Computed values

crystal	symmetry	case	functional	lowest zone-center optical phonon frequency (negative if imaginary) [cm-1]
half-Heusler TiPtGe	F-43m, No. 216	(001) biaxial strain, ε = +1.6%	PET-OMat-S (machine-learned potential)	183.7
Be1 Mg3 S2 Te2	R3m, No. 160	-	DFT-r2SCAN	34.10